Simulation summary

The reaction Ru(dmbd)(CO)3 → C9H9O3Ru* + H* (by C-H scission; Ru(dmbd)(CO)3 = tricarbonyl(2,3-dimethylbutadiene)ruthenium) at a full inhibitor layer of acetic acid (bound by AcOH → C2H3O2* + ½ H2; 7.6 per nm²), less one molecule per cell, on bare Ru(0001) (1.57 nm² cell, gas at 10 Pa) was studied in transition-state theory on rev-vdW-DF2//r²SCAN+rVV10 (remark: not checked against measurements; a product has no bond to the surface, and might desorb; assumes that the H is carried off; with estimated vibrations), where its log10 of the net rate per site in s⁻¹ at 150 °C, ignoring competing reactions equals -24.5, its log10 of the net rate per site in s⁻¹ at 250 °C, ignoring competing reactions equals -20.4 and its log10 of the net rate per site in s⁻¹ at 350 °C, ignoring competing reactions equals -17.5. the gas-phase reaction IrBr3 + NH3 → IrBr2(NH2) + HBr was studied in CCSD(T)//PBE0-D3(BJ) (remark: not checked against measurements; a ground state's spin is unsure; the program warned about an electronic state), where its ΔrH(298 K) equals -23.1 kJ mol⁻¹. Within DFT (PBEsol), Sr-site-substituted SrHfO3 in the perovskite structure (2 Ba per 8 f.u.) (one special quasirandom structure relaxed to zero stress, space group P21/m, pseudocubic a ≤ b ≤ c) (remark: not checked against measurements) is found to have a lattice parameter a of 4.087 Å, a b-axis length of 4.091 Å, a cell parameter along the c axis of 4.108 Å, a cell volume per formula unit of 68.68 Å^3, a mean interoctahedral B–X–B bond angle of 160.1 deg and a max. cell-angle deviation from 90° of 0.1 deg. substitutional Br on the S site in freestanding GaS monolayer was studied in HSE06 hybrid DFT (remark: such sites, shapes and spins missed their lab check), where its net magnetic moment from spin at q = -1 equals 0.0 μB, its dNN(Br–Ga), q = -1 equals 2.41 Å and its Bader charge of the Br atom in charge state -1 equals -0.57 e.